Computed values

r²SCAN with semicore states predicts that an O atom (bonded to 2 Ga and 1 Zn at 1.83 to 2.06 Å) in low-density a-InGaZnO4 (ρ = 5.24 g/cm³) (pristine, quenched model 4) (remark: such values missed their lab check; a learned potential made the glass) has a nuclear quadrupole coupling constant C_Q of ¹⁷O of 4.43 MHz.

LAK on r²SCAN geometries gives an O atom (bonded to 2 In and 1 Ga; 3.00 Å from the defect) at interstitial H (charge +1; as a hydroxyl; nearest metals Zn at 2.5 Å, In at 2.6 Å, In at 2.9 Å, In at 3.1 Å and Ga at 3.2 Å) in amorphous In-Ga-Zn-O (In:Ga:Zn = 4:2:3) (remark: such values missed their lab check; a learned potential made the glass) a nuclear quadrupole coupling constant C_Q of ¹⁷O of 3.69 MHz.

LAK on r²SCAN geometries gives an O atom (bonded to 1 Ga and 2 Zn; 3.09 Å from the defect) at an O vacancy holding one H (charge +1; as H on metal; the missing O was bonded to 2 In, 1 Ga and 1 Zn; nearest metals Zn at 2.0 Å, In at 2.1 Å, Ga at 2.3 Å, In at 2.5 Å and Zn at 3.2 Å) in amorphous In-Ga-Zn-O (In:Ga:Zn = 3:1:2) (remark: such values missed their lab check; a learned potential made the glass) a nuclear quadrupole coupling constant C_Q of ¹⁷O of 4.70 MHz.

HSE06 on r²SCAN geometries predicts that an O atom (bonded to 3 In at 2.05 to 2.16 Å) in amorphous In-Ga-Zn-O (In:Ga:Zn = 4:1:1) (pristine, quenched model 2) (remark: such values missed their lab check; a learned potential made the glass; the sign means little, as η is near 1) has a nuclear quadrupole coupling constant C_Q of ¹⁷O of -4.49 MHz.

HSE06 on r²SCAN geometries gives an O atom (bonded to 3 In and 1 Zn; 3.79 Å from the defect) at interstitial H (charge +1; as a hydroxyl; nearest metals In at 2.4 Å, In at 2.6 Å, Ga at 2.7 Å, In at 3.1 Å and In at 3.3 Å) in amorphous In-Ga-Zn oxide (In:Ga:Zn = 2:2:1) (remark: such values missed their lab check; a learned potential made the glass; includes a lasting rearrangement of the glass) a nuclear quadrupole coupling constant C_Q of ¹⁷O of -1.87 MHz.

DFT-r2SCAN predicts that an O atom (bonded to 4 In at 2.11 to 2.29 Å) in amorphous In-Ga-O with In:Ga = 1:2 (pristine, quenched model 2) (remark: such values missed their lab check; a learned potential made the glass) has a nuclear quadrupole coupling constant C_Q of ¹⁷O of 2.48 MHz and an asymmetry parameter of the nuclear quadrupole interaction of 0.80.

LAK on r²SCAN geometries gives an O atom (bonded to 2 Ga and 1 Zn; 3.87 Å from the defect) at an O vacancy holding one H (charge -1; as H on metal; the missing O was bonded to 3 Ga; nearest metals Ga at 1.4 Å, Ga at 1.6 Å, Ga at 2.2 Å, Ga at 3.4 Å and Zn at 3.4 Å) in amorphous Ga-Zn oxide (Ga:Zn = 2:1) (remark: such values missed their lab check; a learned potential made the glass; metals trap two of the electrons, and in HSE06 such forms are almost never as stable as charge +1) a nuclear quadrupole coupling constant C_Q of ¹⁷O of 4.84 MHz.

HSE06 on r²SCAN geometries gives an O atom (bonded to 1 In and 3 Zn; 2.58 Å from the defect) at interstitial H (charge -1; as H on metal; nearest metals Zn at 1.5 Å, Zn at 1.9 Å, Zn at 2.3 Å, In at 2.7 Å and Zn at 3.3 Å) in amorphous In-Ga-Zn-O (In:Ga:Zn = 2:1:2) (remark: such values missed their lab check; a learned potential made the glass; usually not the lowest form at this charge; includes a lasting rearrangement of the glass) a nuclear quadrupole coupling constant C_Q of ¹⁷O of -3.13 MHz.

r²SCAN with semicore states gives an O atom (bonded to 1 In and 2 Ga at 1.83 to 2.15 Å) in amorphous In-Ga-O with In:Ga = 1:1 (pristine, quenched model 1) (remark: such values missed their lab check; a learned potential made the glass) a nuclear quadrupole coupling constant C_Q of ¹⁷O of 5.56 MHz.